Calculated properties

* amorphous InGaZnO4, In atom (neighbours O at 2.12, 2.17, 2.19, 2.31 and 2.63 Å; H at 1.78 Å; nearest metal Zn at 3.08 Å; 1.78 Å from the defect) at an O vacancy holding one H (charge +1; as H on metal; the missing O was bonded to 1 In, 1 Ga and 1 Zn; nearest metals In at 1.9 Å, Ga at 2.3 Å, Zn at 2.4 Å, In at 2.8 Å and In at 3.4 Å): DFT (r2SCAN) (remark: not checked against measurements; a learned potential made the glass; without the cell's charged background, about 0.2 eV higher per unit of positive charge; with the core hole its sign may differ) initial-state ΔBE(In 1s) vs. the In mean in the defect-free film 0.13 eV, ΔEB(In 1s, initial state) with respect to the same site in the defect-free cell -0.26 eV